DFT results

Compound  Symmetry  Functional  Remark  Formation energy [eV per atom]  lab value
In2Ti2O7  C2/m  DFT (LDA)  doubtful: it includes the strain energy of another functional's geometry  -2.69  -
Ge$_{2}$Sc$_{2}$S$_{2}$Te$_{3}$  No. 160  rVV10  -  -0.88  -
Cu$_{2}$AlBSe$_{4}$  No. 82  DFT-r2SCAN  -  -0.46  -
MnFe$_{2}$Ni  No. 166  DFT-HSE06  -  0.08  -
AuAl  No. 194  PET-OMat-S (machine-learned potential)  -  -0.33  AuAl (β): formation enthalpy = -77.4 kJ/mol, or -0.401 eV/atom
B$_{3}$As$_{2}$Sb  No. 156  DFT (LDA)  -  0.15  -
Ta$_{2}$Ti$_{3}$Mn  No. 166  SevenNet-l3i5 (machine-learned potential)  -  -0.08  -
HgAs2  Fmmm  LAK  -  0.36  -
Ru2Ti2CN  Pm  DFT-PBEsol  doubtful: it relaxed to a cell whose proportions differ from the given one's by over 8%  -0.60  -
Hf3ZrCN3  Pm-3m  DFT-r2SCAN  -  -1.76  -
ordered In$_{0.6}$Al$_{0.4}$As$_{0.6}$Sb$_{0.4}$  No. 160  DFT-PBEsol  -  -0.16  -
BaRh$_{2}$As  No. 166  DFT-PBEsol  -  -0.54  -